First-principles data

r²SCAN with semicore states gives an O atom (bonded to 1 In, 2 Ga and 1 Zn at 1.87 to 2.42 Å) in amorphous InGaZnO4 with a low mass density of 5.24 g cm⁻³ (defect-free, melt-quenched sample 2) (remark: such values missed their lab check; a learned potential made the glass) a quadrupole coupling C_Q of ¹⁷O of 3.03 MHz.